Calculated properties

With TASK, we obtain for V_O with 2 N substituting for 2 adjacent O, near the amorphous Al2O3/amorphous InGa3Zn2O8 interface (0.7 Å from interface 1 on the amorphous Al2O3 side) (remark: one site in one model; the glass itself may hold the carrier; includes a wider rearrangement of the stack; the same calculation in HSE06 missed its lab check) a (+4/+3) charge transition level above the VBM of amorphous InGa3Zn2O8 of 0.34 eV and a (+2/0) charge transition level above the VBM of amorphous InGa3Zn2O8 of 0.77 eV. With HSE06, we obtain for V_O with added N near the a-HfO2/a-InGa3Zn2O8 interface (0.2 Å from interface 1 on the amorphous HfO2 side) (remark: one site in one model; one charge is only metastable; the glass itself may hold the carrier; includes a wider rearrangement of the stack; this method missed its lab check) a (+3/+2) charge transition level above the VBM of amorphous InGa3Zn2O8 of 2.92 eV and a (+2/-1) charge transition level above the VBM of amorphous InGa3Zn2O8 of 2.94 eV.